Compound & Space group & System & Theory & Result \\
\hline
Ba-Mg-Ga compound Ba2Mg2Ga & C2/c, #15 & - & rMS-RPBEl & DOS within ~0.4 eV of EF 0.669 states/eV per atom \\
barium tantalum oxide (BaTa4O6) & P4/mmm, #123 & - & r2SCAN+rVV10+SOC & DOS within ~0.4 eV of EF 0.181 states/eV per atom \\
CuAl7 & P1 & neutral Cu-on-Al antisite (next to 12 Al), 32-atom cell & GGA-PBEsol & DOS within ~0.4 eV of EF 0.347 states/eV per atom \\
Fe-Ni compound Fe7Ni & R-3m, #166 & neutral Fe monovacancy (site 3 of 4), 32-atom cell & WC & DOS within ~0.4 eV of EF 0.907 states/eV per atom; spin polarisation in the vicinity of the Fermi level -33.05 %; net μ_spin per cell 72.87 Bohr magnetons; maximum atom-resolved spin moment 2.716 Bohr magnetons \\
Hf-Pd-Al compound HfPd14Al & P4/mmm, #123 & neutral Pd monovacancy (site 2 of 5), 32-atom cell & HSE & DOS within ~0.4 eV of EF 0.670 states/eV per atom \\
Mg6YAg4 & P-6m2 & Ca substituting for Mg (4-fold site), 1 in 18 & GGA-PBEsol & DOS within ~0.4 eV of EF 0.459 states/eV per atom \\
Sc3InS & R-3m & Ge substituting for In, 1 in 7 & GGA-PBEsol & DOS within ~0.4 eV of EF 0.748 states/eV per atom \\
Ru-Pt-Cu-Al compound RuPt2CuAl2 & P-4m2, #115 & - & r²SCAN & DOS within ~0.4 eV of EF 0.654 states/eV per atom \\
Mg-Ir-Pt-In compound Mg3Ir2PtIn3 & P-62m, #189 & neutral N in an interstitial position, 27-atom cell & GGA-PBEsol & DOS within ~0.4 eV of EF 0.421 states/eV per atom \\
iron manganese silicide (Fe4MnSi7) & C2/m, #12 & far pair & TPSS & DOS within ~0.4 eV of EF 0.382 states/eV per atom; spin polarisation in the vicinity of the Fermi level 10.36 %; net μ_spin per cell 7.519 Bohr magnetons; maximum atom-resolved spin moment 3.166 Bohr magnetons \\
Sr-Zn-Ga-Al compound Sr2ZnGa3Al4 & P-4m2, #115 & substitutional Hg on the Ga site (4-fold site), 1 in 12 & optB88-vdW & DOS within ~0.4 eV of EF 0.262 states/eV per atom \\
cerium nickel silicide (CeNi9Si2) & I4_1/amd, #141 & neutral Ni monovacancy (12-fold site), 24-atom cell & HSE & DOS within ~0.4 eV of EF 0.536 states/eV per atom \\
Sc-Co-Au compound Sc3CoAu2 & P4/mmm, #123 & substitutional Zr on the Sc site (13-fold site), 1 in 12 & GGA-PBEsol & DOS within ~0.4 eV of EF 0.776 states/eV per atom; spin polarisation in the vicinity of the Fermi level -0.96 %; maximum atom-resolved spin moment 0.757 Bohr magnetons \\
W-Rh-Al compound WRh2Al & P4/mmm, #123 & - & LDA & DOS within ~0.4 eV of EF 0.378 states/eV per atom \\
MgCo6GaC2 & Fm-3m & neutral Co-on-Mg antisite, 40-atom cell & r²SCAN & DOS within ~0.4 eV of EF 0.524 states/eV per atom; spin polarisation in the vicinity of the Fermi level -22.57 %; maximum atom-resolved spin moment 2.302 Bohr magnetons \\
L21 Co2MnGa & - & substitutional Zn on the Mn site, 1 in 8 & GGA-PBEsol & DOS within ~0.4 eV of EF 0.781 states/eV per atom; spin polarisation in the vicinity of the Fermi level 46.03 %; maximum atom-resolved spin moment 2.616 Bohr magnetons \\